Q: What does optB88-vdW give for CuCo [No. 123]?
A: The mean density of states in a window of roughly ±0.4 eV centred on EF is 1.053 states/eV per atom, the spin polarization P close to the Fermi level is -67.33 %, the maximum spin magnetic moment on a single atom is 1.591 μ_B, the intraband plasma frequency ωp (isotropic average) is 6.456 eV, the intraband plasma frequency ωp (E ∥ ab) is 6.494 eV and the c-axis Drude plasma frequency is 6.379 eV.

Q: What does LDA give for a selenium-on-nitrogen substitution (Se_N) in FeN [No. 119] (biaxial ε∥ = +2.4% on (001), 6.25% Se)?
A: The mean density of states in a window of roughly ±0.4 eV centred on EF is 0.651 states/eV per atom.

Task: estimate the PBE result for VN [P63/mmc].
Answer: mean density of states in a window of roughly ±0.4 eV centred on EF 0.441 states/eV per atom

Q: What does BLYP give for a copper-on-palladium substitution (Cu_Pd) in SnPd₂Li [No. 225] (sublattice concentration 1/16)?
A: The mean density of states in a window of roughly ±0.4 eV centred on EF is 0.371 states/eV per atom.